HISS + transition-state theory with r2SCAN prefactors run on an O vacancy holding one H in amorphous Ga-Zn oxide (Ga:Zn = 2:1), mean over sites (remark: a learned potential made the glass; not checked against measurements) finished: log10 rate constant (s⁻¹) at 100 °C for transfer of H from metal to oxygen forming OH, lowest-barrier path, charge state +1 = -7.1, log10 rate constant (s⁻¹) at 250 °C for transfer of H from metal to oxygen forming OH, lowest-barrier path, charge state +1 = -1.4, log10 rate constant (s⁻¹) at 400 °C for transfer of H from metal to oxygen forming OH, lowest-barrier path, charge state +1 = 1.9
DD-PBE0 + transition-state theory with r2SCAN prefactors run on V_O filled by two H in amorphous Ga2O3, averaged over sites (remark: a learned potential made the glass; not checked against measurements) finished: log₁₀(k/s⁻¹), 2 M–H → M–H + hydroxyl via the lowest barrier, charge state 0, 100 °C = -5.0, log₁₀(k/s⁻¹), 2 M–H → M–H + hydroxyl via the lowest barrier, charge state 0, 250 °C = 0.2, log₁₀(k/s⁻¹), 2 M–H → M–H + hydroxyl via the lowest barrier, charge state 0, 400 °C = 3.2
HSE06 (relaxed in HSE06) + transition-state theory with r2SCAN prefactors run on an interstitial H2 molecule in amorphous In-Ga-Zn oxide (In:Ga:Zn = 3:1:1), mean over sites beside voids (remark: a learned potential made the glass; not checked against measurements) finished: log10 hop frequency per second over the lowest barrier taking H2 to one H bonded to a metal plus a hydroxyl, charge 0, 100 °C = 5.6, log10 hop frequency per second over the lowest barrier taking H2 to one H bonded to a metal plus a hydroxyl, charge 0, 250 °C = 7.5, log10 hop frequency per second over the lowest barrier taking H2 to one H bonded to a metal plus a hydroxyl, charge 0, 400 °C = 8.5
r2SCAN + transition-state theory run on molecule of H2 occupying an interstice in an amorphous oxide of In and Ga in the atomic ratio 1:1, sites beside voids, averaged (remark: a learned potential made the glass; not checked against measurements) finished: decimal logarithm of the lowest-barrier H2 hopping rate per second at 100 °C, charge 0 = -0.9, decimal logarithm of the lowest-barrier H2 hopping rate per second at 250 °C, charge 0 = 2.8, decimal logarithm of the lowest-barrier H2 hopping rate per second at 400 °C, charge 0 = 4.9
DD-PBE0 + transition-state theory with r2SCAN prefactors run on an O vacancy holding one H in amorphous In-Ga oxide (In:Ga = 1:5), mean over sites (remark: a learned potential made the glass; not checked against measurements) finished: log10 rate constant (s⁻¹) at 100 °C for transfer of H from metal to oxygen forming OH, lowest-barrier path, charge state +1 = -4.5, log10 rate constant (s⁻¹) at 250 °C for transfer of H from metal to oxygen forming OH, lowest-barrier path, charge state +1 = 0.6, log10 rate constant (s⁻¹) at 400 °C for transfer of H from metal to oxygen forming OH, lowest-barrier path, charge state +1 = 3.4
HSE06 + transition-state theory with r2SCAN prefactors run on an O vacancy holding two H in amorphous InGaZnO4, mean over sites (remark: a learned potential made the glass; not checked against measurements; a larger cell would probably lower r2SCAN's barrier at some sites) finished: log10 of the per-second rate, lowest barrier, for 2 M–H → H2 at charge 0 and 100 °C = -3.8, log10 of the per-second rate, lowest barrier, for 2 M–H → H2 at charge 0 and 250 °C = 1.1, log10 of the per-second rate, lowest barrier, for 2 M–H → H2 at charge 0 and 400 °C = 3.8
HSE06 + transition-state theory with r2SCAN prefactors run on interstitial H in amorphous In-Ga oxide (In:Ga = 3:1), mean over sites (remark: a learned potential made the glass; not checked against measurements) finished: lg(k/s⁻¹) of the lowest-barrier H⁺ hop to a different O at 100 °C, charge state +1 = 6.8, lg(k/s⁻¹) of the lowest-barrier H⁺ hop to a different O at 250 °C, charge state +1 = 8.3, lg(k/s⁻¹) of the lowest-barrier H⁺ hop to a different O at 400 °C, charge state +1 = 9.3
HISS + transition-state theory with r2SCAN prefactors run on oxygen vacancy in amorphous In–Ga–Zn–O (In:Ga:Zn = 2:3:1), averaged over sites (remark: a learned potential made the glass; not checked against measurements) finished: log10(rate/s⁻¹) at T = 100 °C, vacancy migration by the lowest-barrier single hop, charge +2 = 3.9, log10(rate/s⁻¹) at T = 250 °C, vacancy migration by the lowest-barrier single hop, charge +2 = 6.5, log10(rate/s⁻¹) at T = 400 °C, vacancy migration by the lowest-barrier single hop, charge +2 = 7.8
HISS + transition-state theory with r2SCAN prefactors run on an interstitial H2 molecule in amorphous In2O3, mean over sites beside voids (remark: a learned potential made the glass; not checked against measurements) finished: decimal logarithm of the lowest-barrier H2 hopping rate per second at 100 °C, charge 0 = 1.1, decimal logarithm of the lowest-barrier H2 hopping rate per second at 250 °C, charge 0 = 4.4, decimal logarithm of the lowest-barrier H2 hopping rate per second at 400 °C, charge 0 = 6.2
DD-PBE0 + transition-state theory with r2SCAN prefactors run on an interstitial H2 molecule in amorphous In-Ga-Zn oxide (In:Ga:Zn = 4:1:1), mean over sites beside voids (remark: a learned potential made the glass; not checked against measurements) finished: decimal logarithm of the lowest-barrier H2 hopping rate per second at 100 °C, charge 0 = -1.0, decimal logarithm of the lowest-barrier H2 hopping rate per second at 250 °C, charge 0 = 2.8, decimal logarithm of the lowest-barrier H2 hopping rate per second at 400 °C, charge 0 = 4.9
HISS + transition-state theory with r2SCAN prefactors run on one H substituting for O in amorphous In-Ga-Zn oxide (In:Ga:Zn = 1:4:1), averaged over sites (remark: a learned potential made the glass; not checked against measurements) finished: log10 rate constant (s⁻¹) at 100 °C for transfer of H from metal to oxygen forming OH, lowest-barrier path, charge state +1 = -6.3, log10 rate constant (s⁻¹) at 250 °C for transfer of H from metal to oxygen forming OH, lowest-barrier path, charge state +1 = -0.8, log10 rate constant (s⁻¹) at 400 °C for transfer of H from metal to oxygen forming OH, lowest-barrier path, charge state +1 = 2.3
HISS + transition-state theory with r2SCAN prefactors run on interstitial H in amorphous In-Ga-Zn-O with an In:Ga:Zn atomic ratio of 2:1:1, averaged over sites (remark: a learned potential made the glass; not checked against measurements; in r2SCAN it would probably ionise first at some sites) finished: lg(k/s⁻¹) for the lowest-barrier H jump from metal to metal at 100 °C in charge state -1 = 1.3, lg(k/s⁻¹) for the lowest-barrier H jump from metal to metal at 250 °C in charge state -1 = 4.7, lg(k/s⁻¹) for the lowest-barrier H jump from metal to metal at 400 °C in charge state -1 = 6.6
HSE06 + transition-state theory with r2SCAN prefactors run on one H substituting for O in amorphous In-Ga-Zn oxide (In:Ga:Zn = 1:1:2), averaged over sites (remark: a learned potential made the glass; not checked against measurements) finished: lg(k/s⁻¹) for the lowest-barrier H jump from metal to metal at 100 °C in charge state +1 = -10.8, lg(k/s⁻¹) for the lowest-barrier H jump from metal to metal at 250 °C in charge state +1 = -3.9, lg(k/s⁻¹) for the lowest-barrier H jump from metal to metal at 400 °C in charge state +1 = -0.1
HSE06 + transition-state theory with r2SCAN prefactors run on O-site vacancy in 1:5 In:Zn amorphous oxide (cation atomic ratio), averaged over sites (remark: a learned potential made the glass; not checked against measurements) finished: log10(rate/s⁻¹) at T = 100 °C, vacancy migration by the lowest-barrier single hop, charge +2 = 4.2, log10(rate/s⁻¹) at T = 250 °C, vacancy migration by the lowest-barrier single hop, charge +2 = 6.7, log10(rate/s⁻¹) at T = 400 °C, vacancy migration by the lowest-barrier single hop, charge +2 = 8.1